Computed values

Within PBEsol, grain-boundary Cl in fcc Au, S11 (113)[1-10] symmetric tilt boundary (one solute atom per 0.71 nm²) (remark: only its sign in r2SCAN was checked against measurements) is found to have an effect of solute on work of separation, per solute atom, Rice-Wang (positive = cohesion-enhancing, negative = embrittling), without solute rearrangement to other surface sites of -1.86 eV.

An ordered monolayer of the phosphonic acid C6H7O3P (R-PO(OH)2 → RPO3H* + ½ H2, R = phenyl) on pristine (110) facet of Ta (4.35 molecules per nm², 2 per cell) was studied in rev-vdW-DF2 (remark: a ring has leant over, and binds through its carbons; a proton has passed between the heads, so the equation gives their average form), where its average number of bonds between adsorbate and surface, N_b equals 7 per molecule and its mean bonding distance between carbon in the molecule and tantalum in the surface equals 2.43 Å.

Nb-site Sb in amorphous NbN (mean over sites) was studied in RPBE on r2SCAN geometries (remark: not checked against measurements; a learned potential made the glass; sites were chosen for an easy hop of the host's atom), where its impurity–vacancy binding energy with a neighboring V_Nb (positive values mean attraction) equals 0.18 eV.

aqueous OH⁻ cleaving the Si-Si bond of Si(NH₂)₃-SiH₃ (silicon-rich nitride, cluster model) (3 further explicit waters, etchant at 1 mol/L, associative path) was studied in ωB97M-V/SMD//B3LYP-D4 (remark: this method missed its lab check), where its relative Gibbs energy of the post-reaction complex (25 °C, separated reactants as zero) equals -101.1 kJ mol⁻¹.

Within HSE06, vanadium on Sn's site in free-standing monolayer 1T-SnS2 (remark: the defect holds the carrier little better than the perfect sheet does; such values missed their lab check) is found to have a transition level ε(2+/+) measured from the VBM of -0.11 eV, a transition level ε(2+/+) measured down from the CBM of 2.63 eV and a position of the +2/+1 defect transition level relative to E_vac of -7.55 eV.

Within r2SCAN+rVV10, a slab model of the antipolar orthorhombic Pbca Hf₀.₅Zr₀.₅O₂ (100) surface (free-standing, 6 cation layers) (indexed on a 10.0 × 5.2 × 5.1 Å cell, Hf and Zr in alternate planes, with 1 × (O added as a peroxide) on each face per 27 Å² cell) (remark: not checked against measurements) is found to have an interlayer separation Δz between cation planes 1 and 2 (plane 1 at the surface, two-face average) of 2.554 Å, an interlayer separation Δz between cation planes 2 and 3 (plane 1 at the surface, two-face average) of 2.691 Å and an interlayer separation Δz between cation planes 3 and 4 (plane 1 at the surface, two-face average) of 2.326 Å.

aqueous [TiO(C2H3NO2)(OH)2]²⁻ (distorted square pyramidal, singlet, ligand bound by 1 O on N and 1 carbonyl O; ligand, in any protonation state: acetohydroxamate) was studied in B3LYP-D4/C-PCM with no outer waters, where its length of the O–H bond to the most positive H atom equals 0.967 Å, its zero-point vibrational energy equals 217.3 kJ mol⁻¹ and its CN_Ti equals 5.

Within DD-RSH-CAM, substitutional La on the Ba site in rhombohedral barium titanate (#160) (remark: not converged with the cell's size; this method missed its lab check on levels) is found to have a zero-phonon line energy E_ZPL for capture of a hole by the defect with charge 0 of 3.99 eV, a reorganisation energy λ for hole capture by a centre of charge 0 of 1.25 eV, an average phonon energy for hole capture in charge state 0 of 75 meV, a lower bound to the Huang-Rhys S factor for hole capture at a centre in charge state 0 of 16.7, a classical energy barrier for hole capture by multiphonon emission at charge 0 of 1.49 eV and an E_em (radiative h⁺ capture, initial charge 0) of 2.74 eV.

Within LC-ωPBE-D3(BJ)/SMD//B3LYP-D4, the SiF₃-SiF₃/HF₂⁻ etch reaction (silicon cluster model, Si-Si bond breaking, aqueous) (3 further explicit waters, etchant at 1 mol/L, associative path) (remark: this method missed its lab check; the change with temperature is unreliable) is found to have a log10 of the per-bond transition state theory rate in s⁻¹ at 80 °C in 1 M etchant of 4.4.

Within rev-vdW-DF2 with HSE06 band edges, substitutional Se on the O site in cubic strontium titanate (#221) (with the pure elements as reservoirs) (remark: not checked against measurements) is found to have a midgap formation energy of 5.99 eV and a favored charge state for the Fermi level at the gap center of 0.00 e.

Within r²SCAN, an P atom inserted into amorphous W₂C (relaxed from the largest voids, mean over sites) (remark: a learned potential made the glass) is found to have a net Bader charge on P at the saddle point of the lowest-barrier jump of -0.69 e, a Bader atomic volume of P at the saddle point of the lowest-barrier jump of 14.3 Å³, an on-site magnetic moment of phosphorus at the saddle point of the lowest-activation-energy hop of 0 μ_B and a d_NN(P) at the saddle point of the lowest-barrier hop of 2.12 Å.

The reaction O-H* + O-SnCl3* → (O)2SnCl2* + HCl (later ligand exchange; following O-H* + SnCl4 → O-SnCl3* + HCl; the grafted Sn is bonded to one O and one OH of the surface) on amorphous SiO₂ with 4.1×10¹⁴ OH/cm² (1.45 nm² cell) was studied in transition-state theory on r2SCAN+rVV10 (remark: this method missed its lab check on barriers; one patch of a glass that a learned potential made), where its log10 k (k in s⁻¹) at 100 °C equals 1.2, its log10 k (k in s⁻¹) at 200 °C equals 3.5, its log10 k (k in s⁻¹) at 300 °C equals 5.0 and its log10 k (k in s⁻¹) at 400 °C equals 6.0.

Within HSE06, a Ga vacancy near the interface of pseudomorphic Al0.5Ga0.5N on GaN(0001) (1.6 Å into the Al0.5Ga0.5N from interface 1, the Ga face, (0001), of GaN against Al0.5Ga0.5N, at a site bonded to 4 N) (remark: one site in one model; this method missed its lab check) is found to have a Fermi contact coupling of 14N at the atom carrying the most spin, charge state -2 of 34.7 MHz.

Within ωB97M-V/SMD//B3LYP-D4, Ge–Si bond cleavage in GeH(SiH₃)F-SiH₃ (a cluster model of SiGe) by OH⁻ in aqueous solution (3 further explicit waters, etchant at 1 mol/L, associative path) (remark: this method missed its lab check; ωB97M-V's barriers for Ge and SiGe are far above those from measured etch rates) is found to have an electronic part (gas phase) of the Gibbs activation barrier at 25 °C of 100.2 kJ mol⁻¹, a contribution of implicit solvation to the free energy of activation at 25 °C of 21.0 kJ mol⁻¹, a thermal enthalpy contribution to the Gibbs free energy of activation at 25 °C of 0.2 kJ mol⁻¹ and a −TΔ‡S (25 °C) of -4.0 kJ mol⁻¹.

Within r²SCAN, an O atom (bonded to 2 In and 1 Ga; 3.48 Å from the defect) at interstitial H (charge +1; as a hydroxyl; nearest metals In at 2.6 Å, In at 2.8 Å, In at 2.8 Å, Ga at 3.3 Å and In at 3.6 Å) in amorphous oxide of In and Ga in the atomic ratio 2:1 (remark: not checked against measurements; a learned potential made the glass; without the cell's charged background, about 0.2 eV higher per unit of positive charge; with the core hole its sign may differ) is found to have an O 1s binding energy shift without final-state effects, relative to the O average in the defect-free film of 0.17 eV and a ΔE_B(O 1s, initial state) with respect to the same site in the defect-free cell of -0.09 eV.

One CH4 molecule in amorphous-phase GeSe₂ (at one cell's lowest site, centred 3.43 Å from the nearest atom of the undisturbed glass, closest contact H to Se 2.87 Å) was studied in r2SCAN on r2SCAN+rVV10 geometries (remark: not checked against measurements; a learned potential made the glass), where its gas insertion energy E_ins (w.r.t. the free gas, negative for binding) equals 0.03 eV.